α-cristobalite SiO₂(101) with 4.9 NH₂/nm², reaction N-H* + Hf(NEtMe)4 → N-Hf(NEtMe)3* + HNEtMe (first ligand exchange), lateral cell area of 1.63 nm² / ωB97M-V//r2SCAN+rVV10 (remark: r2SCAN+rVV10 missed its lab check on barriers; the surface is metastable, as it has a lower form) / activation barrier relative to the adsorbed state 0.66 eV / relative energy of the transition state (zero = separated reactants) -0.36 eV / reverse reaction barrier relative to the adsorbed product state 0.74 eV / overall energy barrier including desorption (largest rise from any state to a later one) 0.66 eV
amorphous HfO₂ with 6.7 OH/nm², reaction SiH3Me → SiH2Me* + H* (SiH3Me = methylsilane), slab cell with a surface area of 1.19 nm² / HSE06-D3(BJ)//r2SCAN+rVV10 (remark: r2SCAN+rVV10 missed its lab check on barriers; one patch of a glass that a learned potential made) / activation energy from the adsorbed state 0.83 eV / ΔE_TS (vs. separated reactants) 0.10 eV
amorphous Al2O3 with 7.2 OH per nm², reaction OH* + EtSH → SEt* + H2O (EtSH = ethanethiol), 1.11 nm² cell / HSE06-D3(BJ)//r2SCAN+rVV10 (remark: r2SCAN+rVV10 missed its lab check on barriers; an unconfirmed saddle; one patch of a glass that a learned potential made; other bonds change too; the slab has a lower form) / activation energy from the adsorbed state 0.64 eV / ΔE_TS (vs. separated reactants) -0.25 eV
otherwise H-terminated Si(001)-(2×1), reaction PH3(g) → PH2* + H* (dissociative adsorption) at neighbouring atoms of two dimers in one row (bare Si and bare Si), lateral cell area of 2.36 nm² / rev-vdW-DF2//r2SCAN+rVV10 (remark: r2SCAN+rVV10 missed its lab check on barriers) / activation barrier relative to the adsorbed state 0.07 eV / relative energy of the transition state (zero = separated reactants) -0.98 eV / ΔE‡_rev 1.57 eV
OH/NH-covered β-Si₃N₄(0001), with 6.0 OH nm⁻² and 6.0 NH nm⁻², reaction Ru(PhEt)(Et-chd) → RuC8H12(H)* + C8H10* (addition of the surface's N-H to its Et-chd ligand and its Ru, with what it took from the surface in brackets, in which further bonds part too; Ru(PhEt)(Et-chd) = (1-ethyl-1,4-cyclohexadiene)(ethylbenzene)ruthenium), slab cell with a surface area of 1.50 nm² / ωB97M-V//r2SCAN+rVV10 (remark: r2SCAN+rVV10 missed its lab check on barriers; a higher saddle may lie on the way; a lower path may exist; a spin crossing wasn't calculated; the slab has a lower form) / activation energy from the adsorbed state 2.80 eV / ΔE_TS (vs. separated reactants) 1.78 eV
Si₀.₅Ge₀.₅(100)-2×1 capped with one F per dimer atom, etch step F2(g) → F (on a further Ge and a further Si) + F (on the site's own Si), with the surface's Ge-Si parted (the first reaction of F2 near the Si-Ge dimer bond of (*Ge)2(*GeF)SiF), starting geometry around one Ge atom: Ge-F bond of 1.74 Å, Ge-Si bonds of 2.40, 2.41 and 2.46 Å, in a cell of 1.22 nm² / r2SCAN+rVV10 (remark: this method missed its lab check on barriers; another bond may react more easily; one random arrangement of the alloy; the saddle may be that of another motion) / activation barrier relative to the adsorbed state 0.06 eV / apparent activation barrier relative to the separated reactants -0.16 eV / activation barrier in the reverse direction 6.78 eV / E_a,overall (largest rise from any state to a later one) 0.06 eV